With DFT-r2SCAN, we obtain for 3C-SiC in F-43m (remark: doubtful: it includes the strain energy of another functional's geometry) an energy relative to the R3m structure of -0.04 meV/atom.